Calculated properties

| compound | system | method | remark | result |
|---|---|---|---|---|
| hydroxylated α-Al2O3 (0001) facet with bridge-bonded OH at a surface concentration of 15.3/nm² | I atom (no bond to the surface; accepting 3 H bonds from O) of reacted HI (split into I (with no bond to the surface) and H (on O)), 0.73 nm⁻² coverage | r2SCAN ΔSCF on r2SCAN+rVV10 geometries | not checked against measurements; other products may be lower | chemical shift ΔE_b of the iodine 3d5/2 binding energy relative to iodine bonded to hydrogen in HI vapour -4.91 eV; initial-state contribution to the iodine 3d5/2 chemical shift from iodine bonded to hydrogen in HI vapour -3.21 eV; screening term in ΔE_B(I 3d5/2) relative to H-bound I in HI(g) -1.70 eV |
| amorphous SiO2 with 4.1 OH per nm² | I atom (in H2ISi; bonded to Si; accepting an H bond from O) of the adsorbed product of the step O-H* + SiH2I2 → O-SiH2I* + HI, coverage 0.69 per nm² | r2SCAN ΔSCF on r2SCAN+rVV10 geometries | not checked against measurements; one small patch, and a learned potential made the glass; the surface is metastable, as it has a lower form; the product may have lower forms | chemical shift ΔE_b of the iodine 3d5/2 binding energy relative to iodine bonded to silicon in SiH2I2 vapour -0.29 eV; initial-state contribution to the iodine 3d5/2 chemical shift from iodine bonded to silicon in SiH2I2 vapour 0.29 eV; screening term in ΔE_B(I 3d5/2) relative to Si-bound I in SiH2I2(g) -0.58 eV |
| Ir(111) slab with a p(2×2) array of O adatoms in threefold fcc positions (¼ monolayer) | I atom (bonded to Hf) of intact adsorbed HfI4, 0.98 nm⁻² coverage | RPBE ΔSCF on r2SCAN+rVV10 geometries | not checked against measurements; partly dissociated, with a bond stretched by over 18%; at best metastable, as a reacted form is lower; a bond of the surface opens | ΔBE(I 3d5/2) vs. I bonded to Hf in HfI4(g) (adsorbate-free surface work function Φ added) -1.94 eV |